Sc3Al3WO12 (space group R3, no. 146) by GW (G₀W₀@r2SCAN) -> calculated energy gap 5.43 eV
KNa2YCl6 (space group R3, no. 146), -1.5% (0001) biaxial strain by MVS -> calculated energy gap 6.27 eV
UWB4 (space group Cmmm, no. 65) by HSE06 -> calculated energy gap 0.00 eV
MgCd3S3Se (space group Pmmm, no. 47) by HSE06 -> calculated energy gap 0.85 eV
Zr2TiS4Se2 (space group P3m1, no. 156), uniaxially strained by +2% along [11-20] by r2SCAN+D3(BJ) -> calculated energy gap 0.24 eV
C6H6N4O2 (space group P-1, no. 2), at 6 gigapascals by HSE06+D3 -> calculated energy gap 3.67 eV
MgHgZn2TeSe3 (space group Cc, no. 9) by GLLB-SC -> calculated energy gap 1.45 eV
W2SSe3 (space group Imm2) by HSE06+D3(BJ) -> calculated energy gap 1.47 eV
Rb2I3BrF2 (space group I4mm, no. 107) by HISS -> calculated energy gap 2.71 eV
Bi2Si3O9 (space group P6_3/m, no. 176), at 4 gigapascals by HSE06 -> calculated energy gap 4.96 eV
In4Bi (space group P-3m1, no. 164), +1.2% shear deformation between [0001] and [11-20] by PBEsol+D3(BJ) -> calculated energy gap 0.00 eV
Sr2HfO4 (space group I4/mmm, no. 139), at 15 gigapascals by HSE06 -> calculated energy gap 5.35 eV
PtCo2Ge4 (space group R-3m, no. 166) by PBEsol+DMFT -> calculated energy gap 0.00 eV
Ba3RuO6 (space group C2/m, no. 12) by PBEsol -> calculated energy gap 0.00 eV
Ba2CoPO6 (space group Fm-3m), spins alternating (111) planes by TASK -> calculated energy gap 0.00 eV
Ba2HgAs2 (space group Cmc2_1, no. 36) by r2SCAN -> calculated energy gap 0.35 eV
Ti2NbVO8 (space group P2/m, no. 10), +1.5% (001) biaxial strain by HSE06 -> calculated energy gap 1.85 eV
Pb2ScBiSn2O9 (space group Cmmm, no. 65) by OFR2 -> calculated energy gap 1.97 eV
Sr4As2ClBr (space group Imma, no. 74) by HSE06 -> calculated energy gap 1.30 eV
NpPd2Si2 (space group I4/mmm) by r2SCAN+SOC (remark: not the ground state) -> calculated energy gap 0.00 eV
In3Ga2As3Sb2 (space group I-4m2, no. 119), uniaxially strained by -0.8% along [100] by HSE06 -> calculated energy gap 0.25 eV
TaRuCu3Pt (space group R3m, no. 160) by HSE06 -> calculated energy gap 0.00 eV
BaPbSn2O6 (space group Pmm2, no. 25), -4.5% (010) biaxial strain by PBEsol -> calculated energy gap 1.76 eV
FrMnBi (space group P4/nmm, no. 129), lattice parameters set to FrMnSb values by HSE06 -> calculated energy gap 1.00 eV
BeCdGe2P4 (space group I-4, no. 82) by HSEsol -> calculated energy gap 1.67 eV
C6H9FO4 (space group P2_12_12_1, no. 19) by evGW@r2SCAN -> calculated energy gap 9.00 eV
Ba2BiH (space group P4/nmm, no. 129) by TASK -> calculated energy gap 1.69 eV
ZnPd2In (space group Fm-3m) by M06-SX -> calculated energy gap 0.00 eV
In4TeSeS2 (space group P1) by PBEsol0 -> calculated energy gap 2.00 eV
C4H9N5 (space group C2/c, no. 15), -0.5% (001) biaxial strain by HSE06+D3 -> calculated energy gap 6.98 eV
Se (space group C2/m, no. 12), at 6 gigapascals by HSE06+D3(BJ) -> calculated energy gap 0.00 eV [expt.: Se (phase not stated) at ambient pressure: band gap 1.86 eV (single crystal, indirect)]
SrCo2O3 (space group Cmmm, no. 65), +3.38% shear deformation between [001] and [010] by HSE03 -> calculated energy gap 0.00 eV